Computed values

With ωB97X-D3(BJ), we obtain for the transition state of the gas-phase protolysis MoO2Br2 + (CH3)2NNH2 → MoO2(CH3N(CH3)NH)Br + HBr (singlet path) a length of the developing hydrogen–bromine bond of 1.84 Å and a MBO(H···Br) for the bond being formed of 0.50. Calculations on the transition state of the gas-phase reaction MoO2Br2 + Si(OH)(OSiH3)3 → MoO2(OSi(OSiH3)3)Br + HBr (singlet path; second reactant: a molecular model of a lone silanol; surface modeled: silica) with ωB97X-D3(BJ) yield a length of the developing hydrogen–bromine bond of 1.55 Å and a MBO(H···Br) for the bond being formed of 0.70. Calculations on the transition state of the gas-phase protolysis TiBr4 + HCl → TiBr3Cl + HBr (singlet path) with ωB97X-D3(BJ) yield a length of the developing hydrogen–bromine bond of 1.68 Å and a MBO(H···Br) for the bond being formed of 0.46. Calculations on the TaBr5 + HI → TaBr4I + HBr TS (protolysis, gas phase) (S = 0 pathway) with ωB97X-D3(BJ) yield a length of the developing hydrogen–bromine bond of 1.74 Å and a MBO(H···Br) for the bond being formed of 0.39. With ωB97X-D3(BJ), we obtain for the gas-phase reaction MoO2Br2 + Si(OOH)(OSiH3)3 → MoO2(OOSi(OSiH3)3)Br + HBr (second reactant: a molecular model of a hydroperoxide; surface modeled: silica) a distance between the newly bonded H and Br atoms in the second product of 1.42 Å and a Mayer bond order of the new H-Br bond in the second product of 0.99. With ωB97X-D3(BJ), we obtain for the pre-reaction complex of the gas-phase protolysis TiBr4 + H2O2 → Ti(OOH)Br3 + HBr (spin singlet) a d(H–Br) for the bond formed by the reaction of 2.41 Å and a Mayer bond order (MBO) of the H–Br bond created during the reaction of 0.07. Calculations on the transition-state structure for vapor-phase formation of MoO2(OSiH3)Br and HBr from MoO2Br2 and SiH3OH (singlet path; second reactant: a molecular model of a lone silanol, in its smallest model; surface modeled: silica) with ωB97X-D3(BJ) yield a length of the developing hydrogen–bromine bond of 1.60 Å and a MBO(H···Br) for the bond being formed of 0.65. With ωB97X-D3(BJ), we obtain for the transition state of the gas-phase reaction MoO2Br2 + Si(OH)2(OSiH3)2 → MoO2(OSi(OH)(OSiH3)2)Br + HBr (singlet path; second reactant: a molecular model of a geminal silanol; surface modeled: silica) (remark: another of the model's groups binds in the highest saddle, which may lie too low) a length of the developing hydrogen–bromine bond of 1.55 Å and a MBO(H···Br) for the bond being formed of 0.70. Calculations on a protonolysis intermediate (TiBr4 + N2H4 → Ti(NH2NH)Br3 + HBr, gas phase) (singlet state, with the old H-N and the new Ti-N as its only reacting bonds) with ωB97X-D3(BJ) yield a d(H–Br) for the bond formed by the reaction of 2.09 Å and a Mayer bond order (MBO) of the H–Br bond created during the reaction of 0.29. With ωB97X-D3(BJ), we obtain for the transition state of the gas-phase protolysis MoO2Br2 + CH3CH(CH3)OH → MoO2(CH3CH(CH3)O)Br + HBr (S = 0 pathway) a length of the developing hydrogen–bromine bond of 1.59 Å and a MBO(H···Br) for the bond being formed of 0.66. Calculations on the transition state of the gas-phase silylation TiBr4 + SiH2Cl2 → Ti(SiHCl2)Br3 + HBr (singlet path) with ωB97X-D3(BJ) yield a length of the developing hydrogen–bromine bond of 1.51 Å and a MBO(H···Br) for the bond being formed of 0.64. Calculations on the transition state of the gas-phase silylation TaBr5 + SiHCl3 → Ta(SiCl3)Br4 + HBr (singlet path) with ωB97X-D3(BJ) yield a length of the developing hydrogen–bromine bond of 1.51 Å and a MBO(H···Br) for the bond being formed of 0.67. With ωB97X-D3(BJ), we obtain for the reactant complex of the gas-phase reaction MoO2Br2 + Si(OH)2(OSiH3)2 → MoO2(OSi(OH)(OSiH3)2)Br + HBr (singlet; second reactant: a molecular model of a geminal silanol; surface modeled: silica) a d(H–Br) for the bond formed by the reaction of 2.69 Å and a Mayer bond order (MBO) of the H–Br bond created during the reaction of 0.00. With ωB97X-D3(BJ), we obtain for the pre-reaction complex of the gas-phase protolysis MoO2Br2 + H2O2 → MoO2(OOH)Br + HBr (spin singlet) a d(H–Br) for the bond formed by the reaction of 2.81 Å and a Mayer bond order (MBO) of the H–Br bond created during the reaction of 0.00. Calculations on the TaBr5 + HCOOH → Ta(HCOO)Br4 + HBr TS (protolysis, gas phase) (S = 0 pathway) with ωB97X-D3(BJ) yield a length of the developing hydrogen–bromine bond of 1.43 Å and a MBO(H···Br) for the bond being formed of 0.95.